- Zn2YIn3Ge2N8 (space group C2, monoclinic): DFT-r2SCAN average distance between Y and its 4 nearest neighbours 2.215 Å, average distance between In and its 4 nearest neighbours 2.151 Å